Calculated properties

We ran HSE on CaMg2Cu2 in Cmc21, #36 and found that its theoretical band gap is 0.00 eV.